DFT results

crystal  symmetry  system  method  remark  result
trigonal Ca2Bi2Se5  P-3m1, no. 164  Mg atom occupying a Bi lattice site, 1 out of 8  N12-SX  -  calculated maximum gap around the Fermi energy 1.478 eV; calculated ε(lowest unoccupied) − ε(highest occupied) 0.000 eV
Hf6CN2  P-31m  -  HSE06 hybrid DFT  -  calculated band-gap energy 0.00 eV
rhombohedral Pd2Ni2Zn3(10-11) surface  R-3m, no. 166  film 3.5 angstroms in thickness  r2SCAN meta-GGA  -  γ_surf 1.66 J/m2
K3OBr  P4/mbm  (100) surface, 10.9 Å film  HSE06 hybrid DFT  -  γ_surf 0.26 J/m2
orthorhombic Sn3ZnO4  Amm2, no. 38  Ga atom occupying a Zn lattice site (site 1 of 2), 1 out of 4  HSE06+D3(BJ)  doubtful: it includes the strain energy of another functional's geometry  substitution energy -0.01 eV
monoclinic WRu2  C2/c, no. 15  Nb atom occupying a W lattice site, 1 out of 16  HSE06 hybrid DFT  -  density of states within about 0.4 eV of the Fermi energy 0.551 states/eV per atom
monoclinic Sr2Y2O5  C2/m, no. 12  -  MACE-MPA-0 (machine-learned potential)  -  formation enthalpy -3.29 eV atom⁻¹
hexagonal ordered Hf0.5Zr0.5N  P-6m2, no. 187  -  DFT (PBEsol)  -  min. optical phonon freq. at Γ (imag. as negative) 158.5 1/cm